Computed values

r²SCAN+rVV10 predicts that a Pca2_1 HfO₂ (100) slab in vacuum (2 cation layers) (polar c axis, 2 O replaced with F (2 F per O) on each face of a 25 Å² surface cell) (remark: not checked against measurements) has a polar displacement at the film center normalized to the bulk value (along the bulk polar direction) of 102 %, a size of the in-plane polar shift between the cation and anion sublattices in the middle of the film of 0.293 angstrom and an abs. OOP polar displacement, cations vs. anions, film center of 0.000 angstrom.

r²SCAN+rVV10 gives a Pca2_1 ZrO₂ (010) slab in vacuum (6 cation layers) (polar axis along c, 2 H₂O adsorbed on each surface per 27 Å² cell) (remark: not checked against measurements) a polar displacement at the film center normalized to the bulk value (along the bulk polar direction) of 109 %, a size of the in-plane polar shift between the cation and anion sublattices in the middle of the film of 0.316 angstrom and an abs. OOP polar displacement, cations vs. anions, film center of 0.000 angstrom.

r²SCAN+rVV10 predicts that an unsupported w-AlN(101̄0) film (P6_3mc, 6 cation layers) (2×1 slab model with a 31 Å² cross section, 2 NH₃ added to each of its two faces) (remark: not checked against measurements) has a polar displacement at the film center normalized to the bulk value (along the bulk polar direction) of 100 %, a size of the in-plane polar shift between the cation and anion sublattices in the middle of the film of 0.588 angstrom and an abs. OOP polar displacement, cations vs. anions, film center of 0.000 angstrom.

r²SCAN+rVV10 gives a Pca2_1 Hf₀.₅Zr₀.₅O₂ (010) slab in vacuum (6 cation layers) (1 HF adsorbed for every 27 Å² of each face, alternately stacked Hf and Zr planes, polar direction parallel to c) (remark: not checked against measurements) a polar displacement at the film center normalized to the bulk value (along the bulk polar direction) of 109 %, a size of the in-plane polar shift between the cation and anion sublattices in the middle of the film of 0.315 angstrom and an abs. OOP polar displacement, cations vs. anions, film center of 0.000 angstrom.